{"formula": "Sn2PbSi5", "sg": "P-42m", "case": "-2.25% [001] uniaxial strain", "xc": "vdW-DF3-opt1", "density of states within about 0.2 eV of the Fermi level [states/eV per atom]": 0.029, "energy relative to the unstrained cell [meV/atom]": 2.883, "uniaxial stress, positive in tension [GPa]": -1.511}
{"formula": "Y2Ir2Cu", "sg": "Immm", "xc": "DFT-HSE06", "volume [Å³/atom]": 20}